## MgSnP<sub>2</sub>O<sub>7</sub> (P-1)
r2SCAN results
G-modulus: 37.1 GPa
elastic modulus: 91.8 GPa
Poisson's ratio ν: 0.24
D<sub>calc</sub>: 3.79 g/cm³
B: 51.8 GPa
A^U: 2.1

## PbMgMnBr<sub>6</sub> (P-31c)
r2SCAN+U+rVV10 results
computed smallest valence-to-conduction band separation at the same k-point: 3.50 eV
computed E<sub>gap</sub> with SO coupling: 2.61 eV